* bcc Ni: GGA-PBEsol (remark: doubtful: the cell is unstable against strain in DFT) stiffness matrix element C11 159.6 GPa, stiffness matrix element C12 249.3 GPa, stiffness matrix element C44 173.3 GPa